An In atom (neighbours O at 2.04, 2.15, 2.22 and 2.35 Å; H at 1.72 Å; nearest metal Ga at 3.29 Å; 1.72 Å from the defect) at interstitial H (charge -1; as H on metal; nearest metals In at 1.7 Å, Zn at 2.7 Å, In at 2.7 Å, Zn at 3.9 Å and Ga at 3.9 Å) in amorphous InGaZnO4 of low density (5.53 g/cm³) was studied in HSE06 ΔSCF on r2SCAN geometries (remark: not checked against measurements; a learned potential made the glass; usually not the lowest form at this charge; includes a lasting rearrangement of the glass; without the cell's charged background, about 0.2 eV higher per unit of positive charge), where its E_B(In 3d) − ⟨E_B(In 3d, defect-free film)⟩ equals -0.01 eV.